First-principles data

Calculations on Mn on Hf's site in HfSiO4 (I41/amd) (charge -2, spin 5/2, about D2d symmetry, nucleus: O with 1 Si at 1.60 Å, 1 Hf at 2.15 Å and 1 Mn at 2.17 Å, 2.17 Å from the atom with the most spin, mean of 4 alike) with DD-PBE0 on HSE06 geometries yield a ¹⁷O A_iso of -8.36 MHz, a ¹⁷O dipolar hyperfine coupling T (A∥ = a_iso + 2T) of -1.11 MHz, an oxygen-17 quadrupole coupling constant (QCC) of -2.72 MHz and a Voronoi spin population of the atom of 0.038 electrons. With r2SCAN+rVV10, we obtain for the band of the Zr-Cl stretch of Cl bonded to Zr (one mode per cell) at the reacting site after the step Hf-O-H* + ZrCl4 → Hf-O-ZrCl3* + HCl (earlier: HfCl4 binds at O-H and loses Cl as HCl, then H2O replaces the grafted group's Cl with OH, releasing HCl (three times)) on hydroxylated α-cristobalite SiO2(101) (single silanols, 4.9 OH/nm²) (lateral cell size 1.6 nm²) (remark: such values missed their lab check in r2SCAN+rVV10; the product may have lower forms; less sure, as it couples to atoms that were held) a harmonic frequency of 309 1/cm. With r2SCAN, we obtain for an O atom (bonded to 1 In and 3 Ga; to 1 In and 2 Ga without the defect; 3.62 Å from the defect) at interstitial H (charge -1; as a hydroxyl; nearest metals Zn at 2.5 Å, In at 2.6 Å, In at 2.7 Å, In at 2.7 Å and In at 2.7 Å) in non-crystalline InGaZnO4 formed by cooling at 3 kelvin per picosecond (remark: not checked against measurements; a learned potential made the glass; metals trap two of the electrons, and in HSE06 such forms are almost never as stable as charge +1; includes a lasting rearrangement of the glass; without the cell's charged background, about 0.2 eV higher per unit of positive charge; with the core hole its sign may differ) an initial-state O 1s core-level shift (CLS) from the mean O binding energy in the defect-free film of 0.27 eV and an initial-state contribution to the O 1s binding energy shift, referenced to the same atom with no defect present of 0.07 eV. Calculations on the Si–O complex (Si_Hf–O_i) in HfO2 (#29) (charge -2, at a 3-fold site of O, C1 symmetry, local vibrational mode: the highest of 3 found about its light atoms, mainly a stretch of Si-O) with PBEsol at r2SCAN's lattice (remark: its lab check passed, but had no case like this) yield a harmonic vibrational frequency of 828 1/cm.